Calculations on MnCuAuGa (space group F-43m, no. 216) with r2SCAN yield a mean Bader charge (Mn) of 0.86 e, a mean Bader charge (Cu) of -0.12 e, a mean Bader charge (Au) of -1.11 e and a mean Bader charge (Ga) of 0.37 e.
With r²SCAN+rVV10, we obtain for KCuPaTe3 (space group Cmcm, no. 63) a mean Bader charge (K) of 0.81 e, a mean Bader charge (Cu) of 0.15 e, a mean Bader charge (Pa) of 1.89 e and a mean Bader charge (Te) of -0.95 e.
Calculations on K3Ag2PdCl9 (space group P-3m1, no. 164) with r²SCAN+rVV10 yield a mean Bader charge (K) of 0.90 e, a mean Bader charge (Ag) of 0.77 e, a mean Bader charge (Pd) of 0.89 e and a mean Bader charge (Cl) of -0.57 e.
Calculations on VAl8 (space group I4/mmm, no. 139) with r2SCAN yield a mean Bader charge (V) of 0.27 e and a mean Bader charge (Al) of -0.03 e.
Calculations on Sr5Ta4O15 (space group P-3c1) with r2SCAN yield a mean Bader charge (Sr) of 1.64 e, a mean Bader charge (Ta) of 2.96 e and a mean Bader charge (O) of -1.34 e.
Calculations on GaNbS2 (space group P-6m2) with r2SCAN yield a mean Bader charge (Ga) of 0.37 e, a mean Bader charge (Nb) of 1.56 e and a mean Bader charge (S) of -0.97 e.
With r2SCAN, we obtain for Y3P2Se (space group I4/mmm) a mean Bader charge (Y) of 1.82 e, a mean Bader charge (P) of -1.96 e and a mean Bader charge (Se) of -1.53 e.
Calculations on Li3Zn2Sn4 (space group P63/mmc) with r2SCAN yield a mean Bader charge (Li) of 0.88 e, a mean Bader charge (Zn) of -0.24 e and a mean Bader charge (Sn) of -0.54 e.
With r2SCAN, we obtain for beta′-MgAg a mean Bader charge (Mg) of 1.55 e and a mean Bader charge (Ag) of -1.55 e.
Calculations on C13H21ClO4 (space group P-1) with r²SCAN+rVV10 yield a mean Bader charge (C) of 0.28 e, a mean Bader charge (H) of 0.07 e, a mean Bader charge (O) of -1.19 e and a mean Bader charge (Cl) of -0.33 e.
Calculations on CuAg4Ga2 (space group Cmmm, no. 65) with r2SCAN yield a mean Bader charge (Cu) of -0.10 e, a mean Bader charge (Ag) of -0.10 e and a mean Bader charge (Ga) of 0.26 e.
Calculations on Sr2Al2Br (space group R-3m, no. 166) with r²SCAN+rVV10 yield a mean Bader charge (Sr) of 1.37 e, a mean Bader charge (Al) of -0.90 e and a mean Bader charge (Br) of -0.94 e.